Calculated properties

1. BaIrGe2 [Cmcm]: r2SCAN reflectivity at 450 nm 37 %, reflectivity at 550 nm 47 %, reflectivity at 633 nm 50 %, reflectivity at 650 nm 51 %
2. Cu2MgAlTe4 [I-42m]: r2SCAN+rVV10 reflectivity at 450 nm 25 %, reflectivity at 550 nm 18 %, reflectivity at 633 nm 15 %, reflectivity at 650 nm 14 %
3. intermetallic FrPtTl [C2/m]: r2SCAN reflectivity at 450 nm 42 %, reflectivity at 550 nm 42 %, reflectivity at 633 nm 43 %, reflectivity at 650 nm 42 %
4. intermetallic ScZrRu [Cmcm]: r2SCAN reflectivity at 450 nm 51 %, reflectivity at 550 nm 54 %, reflectivity at 633 nm 57 %, reflectivity at 650 nm 57 %
5. Ca2RhIr3As4 [P-4m2]: r2SCAN reflectivity at 450 nm 41 %, reflectivity at 550 nm 48 %, reflectivity at 633 nm 55 %, reflectivity at 650 nm 56 %
6. Zr6RuSe2 [P-62m]: r2SCAN reflectivity at 450 nm 55 %, reflectivity at 550 nm 57 %, reflectivity at 633 nm 61 %, reflectivity at 650 nm 61 %
7. intermetallic Ca2NiCu [R3m]: r2SCAN+rVV10 reflectivity at 450 nm 52 %, reflectivity at 550 nm 49 %, reflectivity at 633 nm 51 %, reflectivity at 650 nm 53 %
8. intermetallic LaZrIr [P4/nmm]: r2SCAN reflectivity at 450 nm 45 %, reflectivity at 550 nm 43 %, reflectivity at 633 nm 51 %, reflectivity at 650 nm 51 %